According to HISS, the C-H pair ($\mathrm{C_{Si}}$–$\mathrm{H_{i}}$) in Si (spin state with total moment 1 μB for defect charge 0 and 0 μB for defect charge -1) (remark: such barriers missed their lab check, and real ones can be far lower) has a classical thermal barrier for electron capture from the 1D configuration-coordinate model, starting charge state 0 of 0.01 eV and an electron capture barrier from Marcus theory (initial charge state 0) of 0.02 eV.
At the DD-r²SCAN level, Mg on the Hf site ($\mathrm{Mg_{Hf}}$) in monoclinic HfO$_{2}$ (spin state with total moment 0 μB for defect charge 0 and 1 μB for defect charge -1) (remark: one charge is never the lowest (negative U); the carrier changes its orbital on the way; one vibration describes it poorly; the host also self-traps holes; such barriers missed their lab check, and real ones can be far lower) shows a hole capture barrier E$_{b}$ (classical, CCD, initial charge state q = -1) of 0.58 eV.
According to HISS, Li on the Zr site ($\mathrm{Li_{Zr}}$) in monoclinic ZrO$_{2}$ (spin state with total moment 0 μB for defect charge -1 and 1 μB for defect charge -2) (remark: one charge is never the lowest (negative U); one vibration describes it poorly; the host also self-traps holes; such barriers missed their lab check, and real ones can be far lower) has a hole capture barrier E$_{b}$ (classical, CCD, initial charge state q = -2) of 0.67 eV.
According to r²SCAN, Co on the Hf site ($\mathrm{Co_{Hf}}$) in ZrHfO$_{4}$ (Pc) (total magnetic moment 4 μB for q = +1 and 5 μB for q = 0, metastable configuration at q = +1) (remark: the same atoms are lower as another defect; may be a broken-symmetry spin state; a lower electronic state was found; the spin is unsure; the host also self-traps holes; such barriers missed their lab check, and real ones can be far lower) has a hole capture barrier E$_{b}$ (classical, CCD, initial charge state q = 0) of 0.09 eV.
At the HISS level, the Sc-vacancy pair ($\mathrm{Sc_{Ga}}$–$\mathrm{V_{N}}$) in GaN (spin state with total moment 1 μB for defect charge +2 and 0 μB for defect charge +1) (remark: such barriers missed their lab check, and real ones can be far lower) shows a classical thermal barrier for electron capture from the 1D configuration-coordinate model, starting charge state +2 of 1.51 eV, an electron capture barrier from Marcus theory (initial charge state +2) of 1.42 eV, a hole capture barrier E$_{b}$ (classical, CCD, initial charge state q = +1) of 0.00 eV and a Marcus activation energy for hole capture by the defect in charge state +1 of 0.00 eV.
According to HSE06, S on the C site ($\mathrm{S_{C}}$) in 4H-SiC (hexagonal C site, spin moment 1 μB in charge state +1 and 0 μB in charge state 0) (remark: from an extrapolated curve; such barriers missed their lab check, and real ones can be far lower) has a classical thermal barrier for electron capture from the 1D configuration-coordinate model, starting charge state +1 of 0.00 eV.
According to HSE06, the vacancy-H pair ($\mathrm{V_{O}}$–$\mathrm{H_{i}}$) in β-Ga$_{2}$O$_{3}$ (O site, CN = 3 (Ga), d$_{avg}$ = 1.91 Å, M = 1 μB (q = +2), 0 μB (q = +1), metastable at q = +2) (remark: one charge is never the lowest (negative U); the pair isn't bound at some charges; the host also self-traps holes; from an extrapolated curve; such barriers missed their lab check, and real ones can be far lower) has a hole capture barrier E$_{b}$ (classical, CCD, initial charge state q = +1) of 0.28 eV and a Marcus activation energy for hole capture by the defect in charge state +1 of 0.30 eV.
At the HISS level, interstitial Rh in β-Si3N4 (P63/m) (net spin 1 μB at charge +2 and 2 μB at charge +1) (remark: a lower electronic state was found; such barriers missed their lab check, and real ones can be far lower) shows a hole capture barrier E$_{b}$ (classical, CCD, initial charge state q = +1) of 0.01 eV and a Marcus activation energy for hole capture by the defect in charge state +1 of 0.01 eV.